Computed values

VIr2 [I41/amd, tetragonal] by MACE-MPA-0 (machine-learned potential) → energy of formation -0.5 eV per atom
Ti6Ga2As [P-62m] by HSE (remark: doubtful: it includes the strain energy of another functional's geometry) → energy of formation -0.6 eV per atom
In2Te5(II) [C2/c, monoclinic], 2D form, 1 layer thick by MS-PBEl (remark: doubtful: it includes the strain energy of another functional's geometry) → energy of formation -0.2 eV per atom
CaLa2Cu2O6 [I4/mmm, tetragonal] by r2SCAN+D3(BJ) → energy of formation -2.6 eV per atom
InAl2NAs2 [Cm, monoclinic] by DFT-LDA (remark: doubtful: it includes the strain energy of another functional's geometry) → energy of formation -0.5 eV per atom
V12CoPd3 [Fm-3] by MACE-MPA-0 (machine-learned potential) → energy of formation -0.1 eV per atom
ordered Ta0.75Nb0.25As0.5P0.5 [Cm, monoclinic] by r²SCAN → energy of formation -0.8 eV per atom
ordered InP0.6Sb0.4 [C2, monoclinic] by GGA-PBEsol → energy of formation -0.1 eV per atom
Sc2GaAlN4 [C2/m] by DFT-LDA (remark: doubtful: it includes the strain energy of another functional's geometry) → energy of formation -1.6 eV per atom
NbGeTe4 [Cmc21, orthorhombic], 2D form, 1 layer thick by HSE06+D3(BJ) (remark: doubtful: it includes the strain energy of another functional's geometry) → energy of formation -0.1 eV per atom
TaSn2S4Se2 [Cm, monoclinic], 2D form, 1 layer thick by PET-MAD-S 1.6 (machine-learned potential) (remark: doubtful: it includes the strain energy of another functional's geometry) → energy of formation -0.6 eV per atom
K2Po [Fm-3m, cubic] by r2SCAN+D4 (remark: doubtful: it includes the strain energy of another functional's geometry) → energy of formation -1.1 eV per atom
Au3Ag [P-6m2, hexagonal] by r²SCAN → energy of formation 0.0 eV per atom
AgGaTeSe [I212121, orthorhombic] by PET-MAD-S 1.6 (machine-learned potential) → energy of formation -0.4 eV per atom
MoPAs [Cmc21, orthorhombic] by GGA-PBEsol → energy of formation -0.5 eV per atom
ordered Hf0.5Zr0.5Ge [Pmc21, orthorhombic] by TM (remark: doubtful: it includes the strain energy of another functional's geometry) → energy of formation -0.9 eV per atom